Computed values

formula	space group	system	theory	remark	result
heavily tin-doped ZnO (P63mc, 6.25% of the zinc replaced, 2.6×10²¹ dopant atoms/cm³)	-	periodic array of neutral dopants, at the undoped r2SCAN lattice, no spin-orbit coupling	HSE06 on r2SCAN geometries	not checked against measurements; one dopant per cell can't show mixed charge states	ratio of free-carrier concentration in the host bands to dopant concentration 0.00
adsorbate-free anatase TiO2(101)	-	etch step *Ti + *OH + HF(g) → *Ti-F + H2O(g) (HF turning OH into H2O; once the site has reacted with 1 HF), 1.16 nm² cell	r2SCAN+rVV10	-	Bader charge of the reacting O atom at the transition state -1.26 e; Bader charge of the reacting F atom at the transition state -0.74 e; Bader charge of the reacting H atom at the transition state 0.72 e
rocksalt MgO/BeO (111) superlattice	-	5 and 1 cation planes in turn, stress-free, space group C2/m, pseudocubic axes a ≤ b ≤ c, single domain at 0 K and fixed strain	PBEsol	not checked against measurements; r2SCAN+rVV10 misses the rise in permittivity seen in real (Be,Mg)O films	lowest eigenvalue of ε(0) 8.78; principal static dielectric constant ε2 (ε1 ≤ ε2 ≤ ε3) 10.3; largest principal component of the total (electronic + ionic) static dielectric tensor 11.4
bare Mo(110)	-	H2O adsorbed on a full inhibitor layer of 3-hexyne (bound by hexyne → C6H9* + ½ H2; 3.3 per nm²), 1.54 nm² cell, gas at 10 Pa	transition-state theory on r2SCAN+rVV10	this method missed its lab check on layers' densities and losses	log10 of the equilibrium fractional coverage by the intact molecule at 250 °C, ignoring reactions -7.7
a-SiO2 (4.1 OH/nm²)	-	C atom (in a molecule with no bond to the surface; bonded to 3 H and C) of intact adsorbed butanal, coverage 0.69 per nm²	PBEsol ΔSCF on r2SCAN+rVV10 geometries	not checked against measurements; one small patch, and a learned potential made the glass; the surface is metastable, as it has a lower form; at best metastable, as a reacted form is lower	core-level C 1s binding-energy shift (relative to C bonded to 3 H and C in gaseous butanal) -0.93 eV
ZnGaInO4	#10	Li dopant on a Zn site, with its cations ordered, net spin 1 μB at charge 0 and 0 μB at charge -1	DD-r2SCAN	-	(0/-) CTL above the VBM 1.29 eV; (0/-) CTL below the CBM 2.79 eV
amorphous In2O3 (a-In2O3)	-	O atom (bonded to 4 In; 3.94 Å from the defect) at an O vacancy (charge +2; the missing O was bonded to 4 In; nearest metals In at 2.2 Å, In at 2.4 Å, In at 2.4 Å, In at 2.7 Å and In at 4.0 Å)	r2SCAN	such values missed their lab check; a learned potential made the glass	nuclear quadrupole coupling constant C_Q of ¹⁷O -2.37 MHz; electric field gradient asymmetry parameter 0.10
the aqueous oxidation of the Si-Sn bond of SiF3-SnH3 (a cluster model of SiGeSn) by HO2⁻	-	3 further explicit waters, etchant at 1 mol/L, multistep oxidation	r2SCAN-D4/SMD//B3LYP-D4	this method missed its lab check	Gibbs energy of the fourth intermediate relative to the separated reactants (with the bond broken and a new group on the center, 25 °C) -60.5 kJ/mol; ΔG‡ of TS5 measured from the separated reactants (H-transfer step, 25 °C) -52.9 kJ/mol; Gibbs energy of the fifth intermediate relative to the separated reactants (with the bond broken and a new group on the center, 25 °C) -61.4 kJ/mol; Gibbs energy of the sixth transition state relative to the separated reactants (Si-Sn forms, 25 °C) -33.4 kJ/mol; relative free energy ΔG of the adduct intermediate Int6 at 25 °C with the separated reactants taken as zero -50.7 kJ/mol; Gibbs energy of the seventh transition state relative to the separated reactants (Si-O breaks, 25 °C) -47.2 kJ/mol
Si–N bond cleavage by HF together with H3O⁺ in the silicon nitride cluster model Si(NH2)F2-NHSiH3 in aqueous solution	-	3 further explicit waters, etchant at 1 mol/L, its parts already together, associative path	LC-ωPBE-D3(BJ)/SMD//B3LYP-D4	this method missed its lab check; probably overstates the barrier, as another protonated group would leave first; ωB97M-V's Si-N barriers are far below those from measured etch rates	Gibbs free energy barrier at 25 °C (largest rise from the reactants or any preceding minimum, including off-path minima) 53.7 kJ/mol; lg(k/s⁻¹) per bond from Eyring theory at 25 °C and c(preassociated etchant) = 1 mol/L 3.4
an O vacancy with added 2 H near the interface of orthorhombic Hf0.5Zr0.5O2(100) on amorphous SiO2	-	0.3 Å into the orthorhombic Hf0.5Zr0.5O2 from interface 1	TASK	one site in one model; a metastable level in HSE06; the same calculation in HSE06 missed its lab check	thermodynamic transition level (0/-1) with respect to the valence band maximum of orthorhombic Hf0.5Zr0.5O2 4.59 eV; thermodynamic transition level (-1/-2) with respect to the valence band maximum of orthorhombic Hf0.5Zr0.5O2 4.17 eV
gaseous IrClBr	-	name: bromochloroiridium	r2SCAN-D4//ωB97X-D3(BJ)	not checked against measurements	vertical ionisation energy (VIE) 9.55 eV; EA (vertical) 2.83 eV; EA (adiabatic) 2.92 eV; vertical detachment energy of the anion 3.04 eV
amorphous 1:1:4 indium-gallium-zinc oxide	-	O atom (bonded to 1 Ga and 3 Zn; 3.43 Å from the defect) at an O vacancy holding one H (charge -1; as H on metal; the missing O was bonded to 4 Zn; nearest metals Zn at 1.5 Å, Zn at 1.7 Å, In at 2.1 Å, Zn at 2.7 Å and Zn at 3.3 Å)	LAK on r2SCAN geometries	such values missed their lab check; a learned potential made the glass; it may ionize in a larger cell; metals trap two of the electrons, and in HSE06 such forms are almost never as stable as charge +1	nuclear quadrupole coupling constant C_Q of ¹⁷O -2.06 MHz